Computed values

At the SevenNet-l3i5 (machine-learned potential) level, HfNbCN (space group P3m1) shows a c44 of 125.3 GPa.
At the PET-OMat-S (machine-learned potential) level, a neutral Hf vacancy in Hf3TiN4 (space group Pm-3m) (32-atom cell, from the pure elements) shows an energy of formation of 2.61 eV.